We ran hybrid DFT (HSE06) on Si on Hf's site next to interstitial N in monoclinic HfO2 (P21/c) (charge 0, spin 1/2, about C1 symmetry, nucleus: O with 1 Si at 1.85 Å and 3 Hf at 2.21 to 2.49 Å, 2.68 Å from the atom with the most spin) (remark: this charge is never the stable one) and found that its ¹⁷O A_iso is -5.06 MHz, its ¹⁷O dipolar hyperfine coupling T (A∥ = a_iso + 2T) is -2.35 MHz, its ¹⁷O C_Q is -3.07 MHz, its asymmetry parameter of the electric-field-gradient (EFG) tensor is 0.34, its spin density integrated over the atom's Voronoi cell is 0.013 electrons and its PAW-sphere s spin population of the atom is 0.001 electrons. We ran hybrid DFT (HSE06) on a magnesium dopant on a hafnium site (Mg_Hf) in HfZrO₄ (Pc) (polar orthorhombic phase, Hf and Zr in alternate (001) planes, charge -1, spin 1/2, about C1 symmetry, nucleus: O with 2 Zr at 2.05 to 2.14 Å and 1 Hf at 2.14 Å, 2.79 Å from the atom with the most spin) and found that its ¹⁷O A_iso is -5.26 MHz, its ¹⁷O dipolar hyperfine coupling T (A∥ = a_iso + 2T) is -4.04 MHz, its ¹⁷O C_Q is 2.23 MHz, its asymmetry parameter of the electric-field-gradient (EFG) tensor is 0.73, its spin density integrated over the atom's Voronoi cell is 0.021 electrons and its PAW-sphere s spin population of the atom is 0.001 electrons. When a nickel dopant on a gallium site (Ni_Ga) in β-Ga₂O₃ (charge 0, spin 1/2, on the Ga site with 6 O at a mean 2.00 Å, about C1 symmetry, nucleus: O with 3 Ga at 1.88 to 2.13 Å and 1 Ni at 1.89 Å, 1.89 Å from the atom with the most spin) is calculated with PBEsol on HSE06 geometries, the ¹⁷O A_iso is -8.34 MHz, the ¹⁷O dipolar hyperfine coupling T (A∥ = a_iso + 2T) is -0.45 MHz and the spin density integrated over the atom's Voronoi cell is -0.006 electrons. When interstitial O in alpha-Al2O3 (R-3c) (charge +2, spin 1, about C1 symmetry, nucleus: O with 4 Al at 1.88 to 2.02 Å, 3.48 Å from the atom with the most spin) is calculated with PBEsol on HSE06 geometries (remark: a lower, rearranged state exists; the ground state is unsure), the ¹⁷O A_iso is -2.64 MHz, the ¹⁷O dipolar hyperfine coupling T (A∥ = a_iso + 2T) is -2.71 MHz, the ¹⁷O C_Q is 2.25 MHz and the spin density integrated over the atom's Voronoi cell is 0.033 electrons. We ran DD-PBE0 on HSE06 geometries on a magnesium dopant on a zinc site complexed with the zinc vacancy (Mg_Zn–V_Zn) in ZnO (charge 0, spin 1, about C1 symmetry, nucleus: O with 3 Zn at 2.01 Å, with the most spin) and found that its ¹⁷O A_iso is -26.1 MHz, its ¹⁷O dipolar hyperfine coupling T (A∥ = a_iso + 2T) is -61.3 MHz, its ¹⁷O C_Q is -12.8 MHz and its spin density integrated over the atom's Voronoi cell is 0.833 electrons. When vanadium (V, which isn't a vacancy) on Si's site in α-quartz SiO2 (P3221) (charge -1, spin 1, about C2 symmetry, nucleus: O with 1 Si at 1.58 Å and 1 V at 1.86 Å, 1.86 Å from the atom with the most spin, mean of 4 alike) is calculated with r2SCAN on HSE06 geometries (remark: in a test radical the isotropic part was over 25% off the all-electron value), the ¹⁷O A_iso is 1.31 MHz and the ¹⁷O dipolar hyperfine coupling T (A∥ = a_iso + 2T) is 1.35 MHz. We ran hybrid DFT (HSE06) on a copper dopant on a titanium site (Cu_Ti) in rutile TiO₂ (P4₂/mnm) (charge +2, spin 5/2, about C1 symmetry, nucleus: O with 2 Ti at 1.90 Å and 1 Cu at 1.95 Å, 1.95 Å from the atom with the most spin) (remark: a lower, rearranged state exists) and found that its ¹⁷O A_iso is -10.8 MHz, its ¹⁷O dipolar hyperfine coupling T (A∥ = a_iso + 2T) is -4.85 MHz, its ¹⁷O C_Q is -3.89 MHz, its asymmetry parameter of the electric-field-gradient (EFG) tensor is 0.71, its spin density integrated over the atom's Voronoi cell is 0.144 electrons and its PAW-sphere s spin population of the atom is 0.007 electrons. When interstitial nitrogen (Nᵢ) in monoclinic ZrO₂ (P2₁/c) (charge +2, spin 1/2, about C1 symmetry, nucleus: O with 1 N at 1.36 Å and 3 Zr at 2.26 to 2.44 Å, 1.36 Å from the atom with the most spin) is calculated with r2SCAN on HSE06 geometries (remark: in a test radical the isotropic part was over 25% off the all-electron value), the ¹⁷O A_iso is -22.4 MHz and the ¹⁷O dipolar hyperfine coupling T (A∥ = a_iso + 2T) is -22.6 MHz. We ran PBEsol on HSE06 geometries on a vacancy of Si in HfSiO4 (I41/amd) (charge -1, spin 1/2, about C1 symmetry, nucleus: O with 1 Si at 1.63 Å and 2 Hf at 2.14 to 2.22 Å, 2.65 Å from the atom with the most spin) and found that its ¹⁷O A_iso is -7.35 MHz, its ¹⁷O dipolar hyperfine coupling T (A∥ = a_iso + 2T) is -4.06 MHz and its spin density integrated over the atom's Voronoi cell is 0.024 electrons.